First-principles data

We ran RPBE on the (0001) surface of Na2TaW5N8 (P3m1) and found that its ΔE_O (RPBE) is -0.33 eV.
We ran RPBE on Ti₇WC₈ (100) (Fm3̄m) (slab: large) and found that its ΔE_O (RPBE) is 0.30 eV, its OH adsorption energy (RPBE) is 0.23 eV and its RPBE adsorption energy of O relative to that of OH is 0.07 eV.
When the (110) surface of FeAlCrO4 (Imma) is calculated with RPBE, the ΔE_O (RPBE) is 0.51 eV, the CO adsorption energy (RPBE) is -0.71 eV and the RPBE adsorption energy of O relative to that of CO is 1.22 eV.
We ran RPBE on L12 VAl₃ (111) (Pm3̄m) (slab: large) and found that its ΔE_O (RPBE) is -1.06 eV.
We ran RPBE on Ni₁₁Au₆Si (0001) (P3̄) (slab: large) and found that its ΔE_O (RPBE) is 2.74 eV, its OOH adsorption energy (RPBE) is 4.54 eV and its RPBE adsorption energy of O relative to that of OOH is -1.79 eV.
When TiWC₂ (011̄2) (R3m) is calculated with RPBE, the ΔE_O (RPBE) is -1.51 eV.
When ScTiNb₂C₃N (101̄16) (R3m) is calculated with RPBE, the ΔE_O (RPBE) is -0.20 eV.
When V₃Ni₁₀Ga (001) (C2/m) is calculated with RPBE, the ΔE_O (RPBE) is 0.65 eV, the CO adsorption energy (RPBE) is -1.21 eV and the RPBE adsorption energy of O relative to that of CO is 1.86 eV.
When the (0001) surface of Fe2Pd7 (P-31m) (slab: large) is calculated with RPBE, the ΔE_O (RPBE) is 1.94 eV.
We ran RPBE on NaNi₁₈CuIn₄₁ (010) (P1) and found that its ΔE_O (RPBE) is 0.26 eV, its CO adsorption energy (RPBE) is -1.40 eV and its RPBE adsorption energy of O relative to that of CO is 1.66 eV.
We ran RPBE on Co₂Ni₁₃ (21̄0) (P1̄) (slab: large) and found that its ΔE_O (RPBE) is 0.16 eV.
When ζ′-Ag₂Ga (112̄1) is calculated with RPBE (remark: relaxed again to a volume 8% larger than its try's), the ΔE_O (RPBE) is 0.97 eV, the CO adsorption energy (RPBE) is 0.01 eV and the RPBE adsorption energy of O relative to that of CO is 0.96 eV.
When orthorhombic PtSi (011) (slab: large) is calculated with RPBE, the ΔE_O (RPBE) is -0.25 eV, the CO adsorption energy (RPBE) is -0.40 eV and the RPBE adsorption energy of O relative to that of CO is 0.15 eV.
When MnCo₇ (111) (Fm3̄m) is calculated with RPBE, the ΔE_O (RPBE) is -0.30 eV.
When FeCo₃ (111) (Pm3̄m) is calculated with RPBE, the ΔE_O (RPBE) is -0.21 eV.
We ran RPBE on Pd5B (P21/c) and found that its ΔE_O (RPBE) is 0.60 eV, its CO adsorption energy (RPBE) is -1.25 eV and its RPBE adsorption energy of O relative to that of CO is 1.85 eV.